Simulation summary

[r²SCAN] monoclinic BeSnAsP (Cc, monoclinic), (221) surface plane: γ_surf = 0.9 J m-2
[a hydrogen-like model (on r2SCAN+rVV10's band mass)] monoclinic Ge₄SiSe₆ (Cc, monoclinic), indium substituting for silicon (remark: a hydrogen-like estimate): defect acceptor level above the valence band edge = 0.03 eV, trap depth of the deepest defect level, relative to the nearest band edge = 0.03 eV
[r²SCAN] tetragonal SrSc₄Pd₅ (P4/mmm, tetragonal): calculated density = 6.91 g/cc, decomposition energy ΔE_d (compound minus competing phases) = 10 meV/atom, cohesive energy (E_coh) = 4.68 eV/atom, DOS at the Fermi level = 0.54 per eV per atom
[r²SCAN] orthorhombic Hf₂B₃ (Cmcm, orthorhombic), silver at an interstitial site: M_tot(host cell + one Ag atom) − M_tot(host cell) = 0.00 μ_B
[r²SCAN] zinc-blende BN: E_f = -1.3 eV/atom [measured: formation enthalpy = -266.1 kJ/mol (cubic (c-BN), 298 K)]
[r2SCAN+rVV10] rhombohedral VS₂ (R3m, rhombohedral): E_exf = 22.1 meV/Å², exfoliation energy excluding the vdW contribution = 3.96 meV/Å²
[r²SCAN] monoclinic Pb₂WO₅ (C2/m, monoclinic): calculated density = 7.98 g/cc, decomposition energy ΔE_d (compound minus competing phases) = 5 meV/atom, cohesive energy (E_coh) = 5.35 eV/atom
[r²SCAN] monoclinic Mo₁₅N₁₆ (Cm, monoclinic): ΔE_H* (r2SCAN) = -0.93 eV, E_ads of OH (r2SCAN) = -1.84 eV, ΔE(H*) − ΔE(OH*) computed with r2SCAN = 0.91 eV